1. Al8Mo3 [C2/m], antisite disorder, long-range order parameter 0.01, where 1 is ordered and 0 random, atoms at rest, averaged over directions: PBEsol + Kubo-Greenwood (remark: not checked against measurements; a cell changed shape, which a film might not allow) residual electrical resistivity 143 μΩ-cm
2. Ir [Fm-3m, #225], O atoms randomly occupying interstitial sites, 2.9 per 100 lattice sites, atoms at rest, averaged over directions: PBEsol + Kubo-Greenwood (remark: not checked against measurements) residual electrical resistivity 14.3 μΩ-cm, specific residual resistivity of the defects ρ0/c 5.0 μΩ cm per % of sites
3. ZrSi2 [Cmcm], randomly placed interstitial O atoms, 11.8 per 100 lattice sites, atoms at rest, averaged over directions: LDA + Kubo-Greenwood on PBEsol geometries (remark: not checked against measurements) residual electrical resistivity 162 μΩ-cm, specific residual resistivity of the defects ρ0/c 14 μΩ cm per % of sites
4. WC [P-6m2], randomly placed O atoms on C sites, 5.9 per 100 lattice sites, or 12% of the C sites, atoms at rest, averaged over directions: PBEsol + Kubo-Greenwood (remark: not checked against measurements; over 15% unsure, as the sampled cells differ) residual electrical resistivity 17.1 μΩ-cm, specific residual resistivity of the defects ρ0/c 2.9 μΩ cm per % of sites
5. NiSi2 [Fm-3m], randomly placed interstitial N atoms, 5.8 per 100 lattice sites, atoms at rest, averaged over directions: r2SCAN + Kubo-Greenwood on PBEsol geometries (remark: not checked against measurements; not fully relaxed) residual electrical resistivity 115 μΩ-cm, specific residual resistivity of the defects ρ0/c 20 μΩ cm per % of sites
6. VSi2 [P6222, #180], chemical (antisite) disorder, long-range order parameter 0.76, where 1 is ordered and 0 random, atoms at rest, averaged over directions: PBEsol + Kubo-Greenwood (remark: not checked against measurements; the host has few or slow carriers, so it may be off severalfold) residual electrical resistivity 205 μΩ-cm
7. OsAl [Pm-3m], antisite disorder, long-range order parameter 0.75, where 1 is ordered and 0 random, atoms at rest, averaged over directions: LDA + Kubo-Greenwood on PBEsol geometries (remark: not checked against measurements; run without spin, though such a defect may be magnetic; spin-orbit coupling, which is left out, would probably raise it) residual electrical resistivity 142 μΩ-cm
8. Ru [P63/mmc, #194], C atoms randomly occupying interstitial sites, 6.2 per 100 lattice sites, atoms at rest, averaged over directions: r2SCAN + Kubo-Greenwood on PBEsol geometries (remark: not checked against measurements) residual electrical resistivity 22.7 μΩ-cm, specific residual resistivity of the defects ρ0/c 3.6 μΩ cm per % of sites